zinc-blende GeSi (F-43m), Mg on Si's site, ordered model, charge -2 | r2SCAN + T-matrix (remark: not checked against measurements; the change in the bonds probably reaches beyond the atoms calculated; the real, disordered material conducts heat much less well) | lowest resonant phonon-scattering frequency (sharp or broad, from the scattering phase shifts) 2.4 THz
ZrSi2 (Cmcm), unsupported nanowire of diameter 0.83 nm with its axis along [100], made, 12 atoms/cell, cell formula Zr4Si8 | RPBE on rescaled r2SCAN geometries (remark: not checked against measurements; partly reconstructed from the ideal cut) | excess energy over the bulk crystal (0 K) 0.794 eV/atom | excess energy per nominal surface area (0 K) 1.56 J/m²
Ni3Al (Pm-3m), V_Ni–He complex, He coordination: 4 Al + 8 Ni | r2SCAN+rVV10 on rescaled r2SCAN geometries (remark: not checked against measurements; run without spin, though r2SCAN would give the crystal moments) | binding energy of interstitial He to the vacancy (positive if they attract, without zero-point energy) 2.30 eV | binding energy of interstitial He to the vacancy (positive if they attract, with zero-point energy from r2SCAN) 2.27 eV
clean W(110) + 7.1 Cl/nm², recoil ejection of W from the surface, kick along the outward normal to the W atom, which has 10 W-W and 2 W-Cl bonds to the surface and lies 1.93 Å below the highest atom, 0.85 nm² cell at 0 K, one trajectory after a recoil of 13.18 eV, the departing fragment being the kicked atoms with any ligands that hung on them, less any that have broken away | r2SCAN molecular dynamics | magnetic moment within the departing fragment's atomic spheres (at 15.07 fs) 0.00 μB | magnetic moment within the departing fragment's atomic spheres (at 31.36 fs) 0.98 μB | magnetic moment within the departing fragment's atomic spheres (at 47.26 fs) 2.23 μB | magnetic moment within the departing fragment's atomic spheres (at 69.23 fs) 3.31 μB | magnetic moment within the departing fragment's atomic spheres (at 95 fs) 3.84 μB | magnetic moment within the departing fragment's atomic spheres (at 121.79 fs) 4.06 μB
4H-SiC, sulfur–silicon defect pair (S_C–Si_C), 4H structure, charge state +2, at the carbon site coordinated by 4 silicon atoms at 1.89 Å | r2SCAN (remark: such values missed their lab check) | initial-state C 1s binding-energy shift from the perfect crystal (one atom 2.8 Å from the defect's centre) 0.91 eV | initial-state C 1s binding-energy shift from the perfect crystal (mean over 2 atoms 3.5 Å from the defect's centre) 0.95 eV | initial-state C 1s binding-energy shift from the perfect crystal (mean over 2 atoms 4.1 Å from the defect's centre, the lower in value of 2 sorts there) 0.58 eV | initial-state C 1s binding-energy shift from the perfect crystal (mean over 4 atoms 4.1 Å from the defect's centre, the higher in value of 2 sorts there) 0.90 eV | initial-state C 1s binding-energy shift from the perfect crystal (one atom 4.6 Å from the defect's centre) 0.73 eV
aqueous cleavage of the Si-H bond of SiH-H on an edge of a ten-atom cage cut from silicon and capped with H, as on a (100) face (a cluster model of silicon) by OH⁻ with N(CH3)4⁺, explicit solvation by 3 extra waters, 1 molar etchant in preassociated form, associative channel | ωB97M-V/C-PCM//B3LYP-D4 (remark: this method missed its lab check; B3LYP-D4 and ωB97M-V disagree, so the saddle may be misplaced) | Gibbs energy barrier at 25 °C (largest rise from the reactants or any minimum reached first) 54.0 kJ/mol | log10 of the Eyring rate per bond in s⁻¹ (25 °C, 1 mol/L of preassociated etchant) 3.3
amorphous Ga-Zn-O with Ga:Zn = 1:5, O atom (bonded to 4 Zn at 1.96 to 2.03 Å), undefected host, quenched structure no. 4 | HSE06 on r2SCAN geometries (remark: such values missed their lab check; a learned potential made the glass) | quadrupole coupling C_Q of ¹⁷O 3.54 MHz
solid Pd(C11H11N2)(acac) (C11H11N2 has SMILES Cc1cc(C)c(-c2ccccn2)[n-]1), molecular crystal, space group P21/c, Z = 8 in the primitive cell | r2SCAN+rVV10//rev-vdW-DF2 (remark: the same calculation in rev-vdW-DF2 missed its lab check on differences between like compounds) | static sublimation energy (no vibrations) 156.2 kJ/mol | sublimation enthalpy at 298 K (estimated as the static energy minus 2RT) 151.3 kJ/mol
amorphous Ga-Zn oxide (Ga:Zn = 1:2), Ga atom (bonded to 4 O; 3.98 Å from the defect) at an O vacancy with one H 2.1 Å away (charge +1; as H on metal; the missing O was bonded to 3 Ga; the metals nearest to the vacant site are Ga at 1.9 Å, Ga at 2.2 Å, Ga at 2.4 Å, Zn at 2.6 Å and Zn at 2.7 Å) | LAK on r2SCAN geometries (remark: such values missed their lab check; a learned potential made the glass) | quadrupole coupling C_Q of ⁷¹Ga 23.0 MHz
SiMe3Cl adsorbed on GaN(10-10), with one OH on each top Ga and one H on each top N, molecular adsorption, coverage 1.01 nm⁻² | rev-vdW-DF2//r2SCAN+rVV10 (remark: not checked against measurements; at best metastable, as a reacted form is lower in r2SCAN+rVV10) | adsorption energy (negative if bound) -0.43 eV
reaction Ru(cod)(CO)3* → Ru(cyclo[CCH2CH2CHCHCH2CH2CH])(CO)3* + H* on Ru(0001) precovered with 7.5 CO per nm², 1.59 nm² cell, cod: 1,5-cyclooctadiene | r2SCAN+rVV10//rev-vdW-DF2 (remark: the same calculation in rev-vdW-DF2 missed its lab check on clean surfaces' barriers) | energy of the transition state relative to the gas-phase reactant -3.63 eV | energy of the transition state less that on the clean surface, both relative to the gas 0.80 eV
In-Ga-Zn oxide (amorphous, 2:1:3 metal atomic ratio), Zn atom (bonded to 4 O at 1.89 to 2.04 Å), undefected host, quenched structure no. 6 | HSE06 on r2SCAN geometries (remark: such values missed their lab check; a learned potential made the glass) | quadrupole coupling C_Q of ⁶⁷Zn -21.6 MHz
gas-phase dissociative ionization e⁻ + W(CO)5(SMe2) → W(CO)5⁺ + Me2S + 2 e⁻ | ωB97M-V//ωB97X-D3(BJ) (remark: not checked against measurements; far from the other functionals) | thermochemical threshold energy at 0 K 9.48 eV
OH-terminated α-cristobalite SiO2(101) with 4.9 single Si-OH groups per nm², band of the antisymmetric Si-O stretch of O bonded to two Si (one mode per cell) at the reacting site before the step O-SiMe3* + HfCl4 → O-HfCl3* + SiMe3Cl (earlier: SiMe3(NMe2) binds at O-H and loses NMe2 as HNMe2), cell covering 1.6 square nanometres | r2SCAN+rVV10 | mean length of the stretching bonds 1.626 Å | Cartesian force constant between the bond's two atoms (along the bond) 25.6 eV/Å²
(0001) surface of β-Si3N4 bearing 6.0 NH2 and 6.0 NH per square nanometer, band of the antisymmetric Si-N stretch of NH bonded to two Si (mixed with the bend of CH bonded to two C and Ru; one mode per cell) at the reacting site after the step Ru(chd)(CO)3 → Ru(chd)(CO)2* + CO (chd = 1,3-cyclohexadiene), cell covering 1.5 square nanometres | r2SCAN+rVV10 (remark: such values missed their lab check in r2SCAN+rVV10; the product may have lower forms) | harmonic wavenumber 925 cm-1
MgF2 (P4_2/mnm), rutile-type, tension parallel to [001] (other stress components fully relaxed) | PBEsol (remark: past the first instability in r2SCAN) | true tensile stress (at 35% tensile strain) 22.3 GPa | true tensile stress (at 37.5% tensile strain) 22.0 GPa | true tensile stress (at 40% tensile strain) 21.6 GPa
cubic Y2O3 (Ia-3), substitutional bismuth impurity at the yttrium site, Y site, CN = 6 (O), d_avg = 2.28 Å, M = 1 μB (q = -1), 0 μB (q = -2), metastable at q = -1 | r2SCAN (remark: one charge is never the lowest (negative U)) | mass-weighted displacement ΔQ between the charge states (-1/-2) 4.18 amu^½ Å | largest displacement of an atom between the charge states (-1/-2) 0.26 Å
P6₃mc phase of AlN with 1.39% of its nitrogen atoms replaced by tellurium (6.7×10²⁰ cm⁻³), periodic array of neutral dopants, undoped r2SCAN lattice, site symmetry m, no SOC | r2SCAN (remark: not checked against measurements) | magnetic moment per dopant 1 μB | magnetic moment on Te 0.00 μB | magnetic moment on Te's neighbors 0.14 μB
bare wurtzite ZnO(10-10), ordered monolayer of the carboxylic acid C12H24O3 (R-COOH → RCOO* + H*, R = 11-hydroxyundecyl, H* on a surface anion), 3.98 molecules per nm², 2 per cell | rev-vdW-DF2 (remark: not checked against measurements) | reaction energy per molecule (from the uncoated surface and the gas, negative if favourable) -2.91 eV | reaction energy per area (from the uncoated surface and the gas, negative if favourable) -11.6 eV/nm²
HfZrO4 (Pc), silicon–tungsten defect pair (Si_Hf–W_Hf), ordered alloy, lowest-energy configuration for each charge state | r2SCAN (remark: the supercell may bias an open shell's anisotropy; not checked against measurements) | lowest principal value of the elastic dipole (positive if it expands the crystal) (charge 0) -9.7 eV | middle principal value of the elastic dipole (positive if it expands the crystal) (charge 0) 0.5 eV | highest principal value of the elastic dipole (positive if it expands the crystal) (charge 0) 8.4 eV
reaction Sc(acac)3* → Sc(acac)2* + acac* on Al/Sc-terminated Al3Sc(111) precovered with 3.4 C2H5 per nm², 2.03 nm² cell, acac: acetylacetonate | rev-vdW-DF2 (remark: DFT didn't follow the whole path) | Sc-O distance in the transition state (breaking bond) 2.65 Å | magnitude of the transition state's imaginary frequency (rigid slab) 79 cm-1 | net Bader charge on the adsorbate in the transition state -2.36 e | zero-point correction to the forward barrier -0.01 eV
Ta2C (P-3m1), substitutional iridium impurity at the tantalum site, rich limits from the elemental reference phases or the onset of spontaneous vacancy formation, neglecting secondary compound phases | PBEsol on r2SCAN geometries (remark: not checked against measurements) | solution energy (Ta-rich, Ir from bulk Ir) 1.75 eV | solution energy (C-rich, Ir from bulk Ir) 0.75 eV
atomic Zn on a single PtS2 sheet (1T polytype, isolated adatom) | transition-state theory on r2SCAN+rVV10 (remark: this method missed its lab check on barriers; only a scale, as the barrier is under 3 kT) | rate per path of hopping in the easiest direction (400 °C) 7.2e+11 s⁻¹
nitrogen diffusion along the Σ5 (310)[001] symmetric tilt grain boundary in fcc iridium | PBEsol (remark: the same calculation in r2SCAN missed its lab check) | segregation energy from its most stable site in bulk Ir (negative if bound) -1.68 eV
clean InSb(110) surface, reaction PH2C(CH3)3(g) → PHC(CH3)3* + H* (dissociative adsorption; PHC(CH3)3 goes to the In atom and H to the Sb atom) at two bonded surface atoms (bare In and bare Sb), cell cross-section 1.80 nm² parallel to the surface | ωB97M-V//r2SCAN+rVV10 (remark: r2SCAN+rVV10 missed its lab check on barriers) | activation barrier (from the adsorbed state) 1.88 eV | transition-state energy (relative to the separated reactants) 0.79 eV | reverse barrier 1.18 eV
monoclinic ZrO2 (P21/c), Ge on Zr's site next to a vacancy of O, charge -1, spin 1/2, on the O site with 3 Zr at a mean 2.09 Å, about C1 symmetry, nucleus: O with 3 Zr at 2.07 to 2.13 Å, 2.69 Å from the atom with the most spin | PBEsol on HSE06 geometries | isotropic ¹⁷O hyperfine coupling a -22.9 MHz | axial ¹⁷O hyperfine coupling b (A∥ = a + 2b) -3.26 MHz | quadrupole coupling eQVzz/h of ¹⁷O 0.69 MHz | net spin on the atom (in its Voronoi cell) 0.030 electrons
polar orthorhombic (Pca21) Hf0.5Zr0.5O2 with Sc on 12.5% of the cation sites and compensating vacancies on 3.12% of the O sites, clamped to the polar phase's (111) plane at +2% biaxial strain, in its own lowest orientation, one quasi-random Hf14Zr14Sc4O62 cell | PBEsol (remark: not checked against measurements; the best-oriented polar phase is strongly distorted) | shortest edge of the pseudocubic cell 5.079 Å | middle edge of the pseudocubic cell 5.106 Å | longest edge of the pseudocubic cell 5.246 Å
monoclinic HfO2 (P2_1/c), barium–fluorine defect pair (Ba_Hf–F_i), charge 0, spin 1/2, about C1 symmetry, nucleus: O with 3 Hf at 2.05 to 2.16 Å and 1 O at 2.33 Å, 2.33 Å from the atom with the most spin | PBEsol on HSE06 geometries (remark: a lower, rearranged state exists) | isotropic ¹⁷O hyperfine coupling a -20.1 MHz | axial ¹⁷O hyperfine coupling b (A∥ = a + 2b) -32.1 MHz | quadrupole coupling eQVzz/h of ¹⁷O -2.60 MHz | net spin on the atom (in its Voronoi cell) 0.205 electrons
pristine Rh(111) slab, band of the antisymmetric deformation of CH3 bonded to Al and Rh (one mode per cell) at the reacting site after the step AlMe3 → AlMe2* + Me*, cell covering 1.0 square nanometres | PBEsol (remark: such values missed their lab check in r2SCAN+rVV10; the product may have lower forms) | harmonic wavenumber 1323 cm-1
amorphous In-Ga-O with In:Ga = 2:1, O atom (bonded to 3 In and 1 Ga; to 2 In and 1 Ga without the defect; 2.51 Å from the defect) at interstitial H (charge -1; as H on metal; nearest metals In at 1.8 Å, In at 2.3 Å, Ga at 2.5 Å, In at 3.2 Å and Ga at 3.5 Å) | LAK on r2SCAN geometries (remark: such values missed their lab check; a learned potential made the glass; usually not the lowest form at this charge) | quadrupole coupling C_Q of ¹⁷O 4.56 MHz
Sn_5 supported on Si(100)(2×1)-H, two H per dimer (one on each dimer atom), non-reacted adsorption configuration | rev-vdW-DF2 (remark: the same calculation in r2SCAN+rVV10 missed its lab check; rests on an intact structure that is metastable against reacting with the surface; the flat form isn't level) | energy of the heaped or upright form less the flat-lying form -0.96 eV
orthorhombic PbZrO3, substitutional silicon impurity at the lead site, Wyckoff site 4g, coordinated by 4 O atoms, average bond length 2.50 Å | HSE06 (remark: a lower state may be missing; the host's gap is unsure) | transition level above valence band (+2/0) 2.91 eV | transition level below conduction band (+2/0) 1.01 eV